| Formula | System | Functional | Remark | Log10 of the equilibrium fractional coverage by the intact molecule, ignoring reactions (250 °C) |
|---|---|---|---|---|
| clean (0001) facet of Ru | tricarbonyl(trimethylenemethane)ruthenium adsorbed on a full inhibitor layer of N,N-dimethylaniline (bound by PhNMe2 → C8H10N* + ½ H2; 1.9 per nm²), 1.57 nm² supercell, gas pressure 10 Pa | transition-state theory on rev-vdW-DF2//r2SCAN+rVV10 | not checked against measurements; with estimated vibrations | -10.0 |